Computed values

crystal  space group  case  method  remark  result
rock-salt tantalum monocarbide  Fm-3m, No. 225  Co-for-Ta substitution (Co_Ta)  RPBE  not checked against measurements  defect relaxation volume -2.0 Å3; solute local moment 1.7 Bohr magnetons; change in total magnetic moment due to the defect 2.1 Bohr magnetons; dE_f/dε for biaxial strain in the (001) plane, tension positive 65 meV/%; strain coefficient of the formation energy for uniaxial stress along [100], tension positive 28 meV/%
orthorhombic-phase (100) Hf₀.₅Zr₀.₅O₂ on top of a-SiO₂  -  Zr atom (bonded to 1 H at 2.02 Å and 6 O at 2.15 to 2.33 Å; bonded to the added H; 1.5 Å into the orthorhombic Hf0.5Zr0.5O2 from the interface) at an O vacancy with added H (charge 0; spin moment 1 μB; 0.7 Å into the orthorhombic Hf0.5Zr0.5O2 from the interface) in a stack  DFT-HSE06  one small model of the interface; the alloy is an ordered stand-in  zirconium partial atomic charge (IAO scheme, ground state) 1.25 e